gaseous TaI5⁻, doublet, anion of: tantalum pentaiodide by ωB97X-D3(BJ) → shortest Ta-I distance (center to ligand) 2.649 Å, longest Ta-I distance (center to ligand) 2.720 Å, smallest I-Ta-I angle 89 degrees, largest I-Ta-I angle 178 degrees
gaseous [TaI5]2 by PBE0-D3(BJ) → shortest Ta-I distance (centre to ligand) 2.641 Å, longest Ta-I distance (centre to ligand) 2.914 Å, intrinsic atomic orbital charge on the central Ta 0.75 e, Bader charge on the central Ta 1.98 e, distance between the two central atoms 4.491 Å